First-principles data

Cd4HgS2Se3 in R3m
functional: HSE
lowest zone-center optical phonon frequency (negative if imaginary): 22.39 cm⁻¹

YInCu2O4 in R-3m, No. 166, (1,1) superlattice
functional: r²SCAN
cell volume per atom: 14.6 Å3/atom

SiGe3S8 in I-42m
functional: r²SCAN+D3(BJ)
formation energy from the elements: -0.53 eV/atom

Ca6S5Te in C2/m, No. 12
functional: r²SCAN+rVV10
remark: doubtful
CBM effective mass: 0.41 m0

MgCd3Hg2S6 in P3m1, No. 156, [11-20] axis strained uniaxially by +0.8%
functional: HSE
remark: without LO-TO splitting
highest optical phonon frequency at Γ: 365 cm⁻¹

Ag2CdI4 (silver cadmium iodide) in I-42m, No. 121, -2.4% equibiaxial strain in (100)
functional: HISS
lowest zone-center optical phonon frequency (negative if imaginary): 29.08 cm⁻¹

Ca2OTe in P4/nmm, No. 129
functional: r²SCAN
lowest zone-center optical phonon frequency (negative if imaginary): 61.03 cm⁻¹
directionally averaged lattice thermal conductivity κL at room temperature: 5.481 W/m-K
in-plane (⊥ c) lattice thermal conductivity at room temperature: 5.989 W/m-K
c-axis lattice thermal conductivity at room temperature: 4.463 W/m-K
isotropic average of the lattice thermal conductivity tensor at room temperature in the absence of isotopic disorder: 5.574 W/m-K

ordered NbSe0.75S0.25 in P-6m2, No. 187
functional: HSE
remark: without LO-TO splitting
highest optical phonon frequency at Γ: 381 cm⁻¹